Calculations on the (101) surface of Sr3Co2O4Cl2 (space group I4/mmm) (11.4 Å film) with r2SCAN yield a spin polarisation near the Fermi level of -74.14 % and a largest spin moment on one atom of 2.440 μB.
Calculations on the Ti_Zr defect in cubic strontium zirconium aluminum oxide (Sr2ZrAlO6) (space group No. 225) (1 out of 4) with HSEsol yield a spin polarisation near the Fermi level of -87.84 % and a largest spin moment on one atom of 0.253 μB.
Calculations on tetragonal Ti-Ni-Zn compound Ti2NiZn5(100) surface (space group No. 139) (3.8 Å thick film) with HSE06 (remark: doubtful) yield a spin polarisation near the Fermi level of -34.96 %.
Calculations on hexagonal Zr3Mn3Ge2Si(10-10) surface (space group No. 189) (5.7 Å thick film) with PBEsol yield a spin polarisation near the Fermi level of -27.66 % and a largest spin moment on one atom of 2.696 μB.